crystal & symmetry & case & theory & remark & result & lab value \\
\hline
Zr2GeN & P63/mmc & - & r2SCAN+rVV10 & - & ΔH_f -1.36 eV per atom & - \\
VNi & P4/mmm, tetragonal & - & MS2 & - & average DOS within approximately ±0.2 eV of the Fermi level 0.832 states/eV per atom; average Fermi velocity 3.795 10⁵ m/s & - \\
La2TeSeH2 & P-6m2 & - & HISS & - & theoretical E_gap 2.75 eV & - \\
CsKNa2Se2 & P4mm & - & PET-OMat-S (machine-learned potential) & - & atomic volume 32.6 Å^3/atom & - \\
WMoPt2 & Pmm2 & - & DFT (PBEsol) & - & ΔH_f -0.32 eV per atom & - \\
Pt2Cu5Ni & I4/mmm, tetragonal & +2% biaxial strain in the (100) plane, other dimensions held & PET-OMAD-S (machine-learned potential) & - & E(ε) − E(0) 12.44 meV atom⁻¹; average in-plane stress (tensile positive) 7.654 GPa & - \\
KBiSSe & R3m, rhombohedral & - & PET-MAD-S 1.6 (machine-learned potential) & - & C44 24.90 GPa; ν (Hill average) 0.252; longitudinal wave velocity of the polycrystalline aggregate 3.565 km/s; polycrystalline transverse sound velocity 2.053 km/s; Debye temperature from elastic wave velocities 220.9 K & - \\
chalcopyrite silver aluminum disulfide & I-42d, tetragonal & - & DFT-LDA & - & theoretical E_gap 1.82 eV & band gap 3.13 eV (chalcopyrite) \\
ordered CuS0.5Te0.5 & P-4m2, tetragonal & +2.4% biaxial strain in the (100) plane & DFT (r2SCAN) & - & average DOS within approximately ±0.2 eV of the Fermi level 0.646 states/eV per atom; average Fermi velocity 4.553 10⁵ m/s; unscreened plasma energy averaged over polarisation directions 4.646 eV; mean ρ_0 × λ over crystal directions 12.71 10⁻¹⁶ Ω m²; E(ε) − E(0) 7.025 meV atom⁻¹; average in-plane stress (tensile positive) 2.026 GPa & - \\
TiPtZn & P4/nmm & - & DFT (PBEsol) & - & atomic volume 15.3 Å^3/atom & - \\
Sc4Pt3 & R-3m & - & DFT (r2SCAN) & - & ΔH_f -1.22 eV per atom & - \\
ZnGeSe3 & R-3, rhombohedral & - & HSE06+D3(BJ) & - & atomic volume 21.2 Å^3/atom & - \\
Cd3HgS3Se & R3m, rhombohedral & - & Stillinger-Weber (force field) & - & C44 31.74 GPa; ν (Hill average) 0.261; longitudinal wave velocity of the polycrystalline aggregate 4.280 km/s; polycrystalline transverse sound velocity 2.434 km/s; Debye temperature from elastic wave velocities 273.3 K & - \\
ZrSi4C5 & I-4 & - & PET-OMAD-S (machine-learned potential) & - & compression modulus 192 GPa & - \\
BaCa2As2 & P-3m1, trigonal & on the lattice of BaCa2P2 & DFT (PBEsol) & without LO-TO splitting & top zone-centre optical mode 225 cm-1 & - \\
HfAgIn & P63/mmc, hexagonal & - & DFT (PBEsol) & - & average DOS within approximately ±0.2 eV of the Fermi level 0.689 states/eV per atom; Voigt–Reuss–Hill shear modulus 53.44 GPa; E_Hill 138.9 GPa; C11 198.6 GPa; C12 94.11 GPa; C13 68.79 GPa & - \\
LaRuCoB2 & I-4m2, tetragonal & - & SevenNet-l3i5 (machine-learned potential) & - & atomic volume 14.5 Å^3/atom & - \\
CrIr3 & P2/m & - & MS1 & not the ground state & average DOS within approximately ±0.4 eV of the Fermi level 0.750 states/eV per atom; largest local magnetic moment (spin contribution) 1.992 μB & - \\
In2C3N6 & C2/m & - & DFT (r2SCAN) & - & crystallographic density D_x 4.557 g/cm³; average nearest-neighbour interatomic distance 1.391 Å; unit-cell edge length a 13.60 Å; lattice constant b 3.619 Å; cell length c 5.178 Å; interaxial angle β in the conventional cell 90.22 degrees & - \\
Na2In2OSe3 & C2 & on the lattice of Na2Ga2OSe3 & DFT (r2SCAN) & without LO-TO splitting & top zone-centre optical mode 568 cm-1 & - \\
NiRh5 & P-6m2, hexagonal & - & DFT (PBEsol) & - & lowest optical-branch frequency at the BZ center (negative for an imaginary mode) 67.53 cm-1 & - \\
InAlO3 & R32, rhombohedral & - & DFT (r2SCAN) & - & crystallographic density D_x 5.980 g/cm³; average nearest-neighbour interatomic distance 1.970 Å; unit-cell edge length a 5.181 Å; cell length c 13.61 Å; ⟨d⟩ from the Al site to its 6 NNs 1.952 Å & - \\
Mg4BiAsN6 & Cm & on the lattice of Mg4BiSbN6 & DFT (r2SCAN) & - & theoretical E_gap 1.42 eV & - \\
Ag2B2Te2SSe & C2, monoclinic & - & PET-OMat-S (machine-learned potential) & - & ΔH_f 0.02 eV per atom & - \\